Computed values

[DFT-r2SCAN] NaNb₂O₄(AsO₄) (P2₁/c, No. 14): density-of-states mass of conduction electrons = 6.7 m₀, N_c at room temperature = 4.4e+20 cm⁻³, CB1–CB2 separation = 0.00 eV, effective mass (holes) = 7.1 m₀, hole density-of-states effective mass = 8.5 m₀, N_v at room temperature = 6.2e+20 cm⁻³
[r²SCAN+rVV10] Cs₂Cd₂SnTe₄ (C2/m, No. 12): density-of-states mass of conduction electrons = 0.75 m₀, N_c at room temperature = 1.6e+19 cm⁻³, CB1–CB2 separation = 0.38 eV, effective mass (holes) = 0.85 m₀, hole density-of-states effective mass = 2.0 m₀, N_v at room temperature = 7.3e+19 cm⁻³
[DFT-r2SCAN] Pb₅As₃O₉Cl (P6₃/m, No. 176): density-of-states mass of conduction electrons = 1.3 m₀, N_c at room temperature = 3.6e+19 cm⁻³, CB1–CB2 separation = 0.20 eV, effective mass (holes) = 4.4 m₀, hole density-of-states effective mass = 9.9 m₀, N_v at room temperature = 7.8e+20 cm⁻³
[r²SCAN+rVV10] Rb₅CuP₂ (R3̄m, No. 166): density-of-states mass of conduction electrons = 0.26 m₀, N_c at room temperature = 3.3e+18 cm⁻³, CB1–CB2 separation = 1.16 eV, effective mass (holes) = 1.7 m₀, hole density-of-states effective mass = 3.7 m₀, N_v at room temperature = 1.8e+20 cm⁻³
[r²SCAN+U] MnAlW₂O₈ (Pc, No. 7): density-of-states mass of conduction electrons = 4.1 m₀, N_c at room temperature = 2.1e+20 cm⁻³, spacing of the two lowest conduction bands in the spin channel of the CBM = 0.02 eV, effective mass (holes) = 30 m₀, hole density-of-states effective mass = 20 m₀, N_v at room temperature = 2.2e+21 cm⁻³
[DFT-r2SCAN] K₂CeCu₂S₄ (C2/m, No. 12): density-of-states mass of conduction electrons = 23 m₀, N_c at room temperature = 2.8e+21 cm⁻³, CB1–CB2 separation = 0.00 eV, effective mass (holes) = 1.6 m₀, hole density-of-states effective mass = 5.0 m₀, N_v at room temperature = 2.8e+20 cm⁻³
[DFT-r2SCAN] BaZnSi₃O₈ (P1̄, No. 2): density-of-states mass of conduction electrons = 0.48 m₀, N_c at room temperature = 8.3e+18 cm⁻³, CB1–CB2 separation = 1.79 eV, effective mass (holes) = 13 m₀, hole density-of-states effective mass = 12 m₀, N_v at room temperature = 1.1e+21 cm⁻³
[r²SCAN+rVV10] Tl₃YSb₂S₆ (C2/m, No. 12): density-of-states mass of conduction electrons = 0.28 m₀, N_c at room temperature = 3.7e+18 cm⁻³, CB1–CB2 separation = 0.98 eV, effective mass (holes) = 0.82 m₀, hole density-of-states effective mass = 2.2 m₀, N_v at room temperature = 8.4e+19 cm⁻³
[r²SCAN+U] Ca₄Ni₃CoSi₈O₂₄ (P2, No. 3): density-of-states mass of conduction electrons = 13 m₀, N_c at room temperature = 1.2e+21 cm⁻³, spacing of the two lowest conduction bands in the spin channel of the CBM = 0.29 eV, spin splitting between the conduction band edges = 0.32 eV, effective mass (holes) = 41 m₀, hole density-of-states effective mass = 8.2 m₀
[DFT-r2SCAN] Cs3Hg2F7 (I4/mmm): density-of-states mass of conduction electrons = 0.55 m₀, N_c at room temperature = 1e+19 cm⁻³, CB1–CB2 separation = 1.21 eV, effective mass (holes) = 1.5 m₀, hole density-of-states effective mass = 5.0 m₀, N_v at room temperature = 2.8e+20 cm⁻³
[DFT-r2SCAN] PbCuF5 (C2/c): density-of-states mass of conduction electrons = 3.4 m₀, N_c at room temperature = 1.5e+20 cm⁻³, spacing of the two lowest conduction bands in the spin channel of the CBM = 0.42 eV, effective mass (holes) = 0.69 m₀, hole density-of-states effective mass = 1.1 m₀, N_v at room temperature = 2.8e+19 cm⁻³
[r²SCAN+rVV10] TcI₂Cl₂ (Immm, No. 71): density-of-states mass of conduction electrons = 6.4 m₀, N_c at room temperature = 4e+20 cm⁻³, spacing of the two lowest conduction bands in the spin channel of the CBM = 0.07 eV, effective mass (holes) = 1.9 m₀, hole density-of-states effective mass = 2.4 m₀, N_v at room temperature = 9.1e+19 cm⁻³
[DFT-r2SCAN] Er2S3 (P21/m): density-of-states mass of conduction electrons = 0.87 m₀, N_c at room temperature = 2e+19 cm⁻³, CB1–CB2 separation = 0.59 eV, effective mass (holes) = 0.77 m₀, hole density-of-states effective mass = 1.2 m₀, N_v at room temperature = 3.4e+19 cm⁻³
[r²SCAN+rVV10] C10H16N2O8Pd (P1): density-of-states mass of conduction electrons = 17 m₀, N_c at room temperature = 1.7e+21 cm⁻³, CB1–CB2 separation = 1.06 eV, effective mass (holes) = 15 m₀, hole density-of-states effective mass = 10 m₀, N_v at room temperature = 8.3e+20 cm⁻³
[DFT-r2SCAN] Ba₂ScAsO₆ (Fm3̄m, No. 225): density-of-states mass of conduction electrons = 1.2 m₀, N_c at room temperature = 3.3e+19 cm⁻³, CB1–CB2 separation = 1.20 eV, effective mass (holes) = 2.1 m₀, hole density-of-states effective mass = 7.0 m₀, N_v at room temperature = 4.7e+20 cm⁻³
[DFT-r2SCAN] BaAg₈S₅ (P2₁/m, No. 11): density-of-states mass of conduction electrons = 0.34 m₀, N_c at room temperature = 4.9e+18 cm⁻³, CB1–CB2 separation = 0.21 eV, effective mass (holes) = 0.69 m₀, hole density-of-states effective mass = 0.67 m₀, N_v at room temperature = 1.4e+19 cm⁻³